Calculated properties

crystal & space group & system & theory & result \\
\hline
Ba2IrTaO6 & Fm-3m & - & HSE06 & average volume per atom 13 Å³ per atom \\
KW7N12 & P-31m & - & BEEF-vdW & volumetric mass density 9.27 g cm⁻³; energy above the lowest-energy combination of other phases 180 meV atom⁻¹; density of states at the Fermi level 0.51 per eV per atom \\
LiCrSi2O6 pyroxene & P2_1/c & - & r²SCAN+U & total magnetic moment per atom 0.0 Bohr magnetons per atom \\
Se5S & C2 & - & r²SCAN+rVV10 & average volume per atom 26 Å³ per atom \\
KTi2O2N & P6_3/mmc & - & r2SCAN & average volume per atom 11 Å³ per atom \\
Al2SiO4F2 & Pnma & (010) face & r2SCAN & VBM depth below vacuum 9.7 eV \\
Ta4NbRe5 & I4/mmm & - & r2SCAN & shear modulus G 156 GPa; elastic modulus 398 GPa \\
SiB12C2 & Cm & - & r2SCAN & computed bandgap 1.3 eV \\
TiW2Au & P4_2/mmc & (221) face & r2SCAN & work function Φ 4.2 eV \\
Co2SiP & P21/m & - & r2SCAN & ΔE_f -0.5 eV/atom \\
Zr5Ag2H8 & I4/mmm & (107) face & PBEsol & work function Φ 4.1 eV \\
Hg4Ti6Ta4O25 & C2 & (100) face & r²SCAN+U & surface energy 0.6 J/m^2 \\
Cu2Ni4(TeO6)(TeO3)2 & P21212 & - & r²SCAN+U & ΔE_f -1.1 eV/atom \\
TaWSe4 & P2/m & - & r²SCAN+D4 & ΔE_f -0.6 eV/atom \\
Mo4Ge3Si5 & P4/nmm & - & r2SCAN & bulk modulus B_0 201 GPa \\
YThSi2 & Cmcm & (021) face & r2SCAN & work function Φ 2.6 eV \\
Mn4GeSe8 & F-43m & - & r2SCAN & total magnetic moment per atom 1.2 Bohr magnetons per atom \\
Ni4In2RhRuO12 & P1 & (100) face & RPBE & RPBE-calculated oxygen adsorption energy ΔE_O* 1.05 eV; ΔE_OOH* (RPBE) 3.15 eV; RPBE adsorption energy of O relative to that of OOH -2.10 eV \\
Bi3SbS6 & P2_1/m & neutral missing S atom (VS), S-rich & r²SCAN+rVV10 & E_form 1.5 eV \\
MgCoGe & P4/nmm & - & r2SCAN & computed bandgap 0.0 eV \\
Ba2(SO4)2·H2O & P31 & - & r2SCAN & r2SCAN electronic dielectric constant 2.50 \\
Pb4PtIr3O14 & C2/m & - & r2SCAN & volumetric mass density 10.96 g cm⁻³; energy above the lowest-energy combination of other phases 30 meV atom⁻¹; cohesive energy 4.58 eV/atom; density of states at the Fermi level 0.40 per eV per atom \\
Zr3Si2S & Pmmn & - & r2SCAN & volumetric mass density 5.65 g cm⁻³; cohesive energy 6.10 eV/atom; density of states at the Fermi level 0.374 per eV per atom \\
HgIn14Se14 & R3 & - & PBEsol & volumetric mass density 5.35 g cm⁻³; energy above the lowest-energy combination of other phases 33 meV atom⁻¹ \\